Simulation summary

At the r2SCAN+rVV10 level, the reaction O-Zr(C5H5)(NMe2)2* → O-Zr(C5H5)(NMeCH2)* + HNMe2 (hydrogen transfer between ligands; following O-H* + ZrCp(NMe2)3 → O-Zr(C5H5)(NMe2)2* + HNMe2; the grafted Zr is bonded to one O of the surface) on hydroxylated α-cristobalite SiO₂(101) with 4.9 single silanols per nm² (A = 1.63 nm² per surface cell) shows a net Bader charge of the reacting Zr atom at the saddle point of 2.34 e, a net Bader charge of the reacting C atom at the saddle point of -0.04 e, a net Bader charge of the reacting H atom at the saddle point of 0.33 e and a net Bader charge of the reacting N atom at the saddle point of -1.23 e.
At the r2SCAN+rVV10 level, the reaction [C2H3O2]* + Hf(NMe2)4 → NMe2* + [C2H3O2]Hf(NMe2)3* (Hf(NMe2)4 = tetrakis(dimethylamido)hafnium) at a full inhibitor layer of acetic acid (bound by AcOH + OH* → C2H3O2* + H2O; 4.5 per nm²), less one molecule per cell, on hydroxylated monoclinic ZrO2(-111), with 4.5 bridging OH per nm² (1.33 nm² cell) (remark: an unconfirmed saddle) shows a net Bader charge of the reacting Zr atom at the TS of 2.63 e, a net Bader charge of the reacting O atom at the TS of -1.32 e, a net Bader charge of the reacting Hf atom at the TS of 2.48 e and a net Bader charge of the reacting N atom at the TS of -1.21 e.
According to r2SCAN+rVV10, the ligand transfer F* + Hhfac → hfac* + HF, which hands hfac to a top Zr atom (originally bonded to 6 F) on β-ZrF₄(100) surface (surface area of 1.54 nm² per cell) has a Bader charge of the reacting Zr at the TS of 2.90 e, a Bader charge of the reacting F at the TS of -0.71 e and a Bader charge of the reacting H at the TS of 0.69 e.